Simulation summary

Q: What does r2SCAN give for the (111) surface plane of Heusler SnPd<sub>2</sub>Sc (space group Fm-3m) (a half layer of Sn termination above Pd)?
A: The surface energy σ is 1.41 J/m².